First-principles data

the gas-phase ligand exchange CrO2Cl2 + AlH3 → CrH(O)2Cl + AlH2Cl | ωB97X-D3(BJ) | ΔS‡(298 K, 1 bar) relative to separated reactants on the singlet surface: -136.6 J/(mol K) | ΔZPVE from the separated reactants to the singlet TS: 6.4 kJ mol⁻¹
gas-phase reaction MoCl4 + HCOOH → Mo(HCOO)Cl3 + HCl | ωB97X-D3(BJ) | ΔS‡(298 K, 1 bar) from separated reactants on the triplet surface: -154.7 J/(mol K) | ZPE term in the triplet-channel enthalpy barrier referenced to infinitely separated reactants: -5.9 kJ mol⁻¹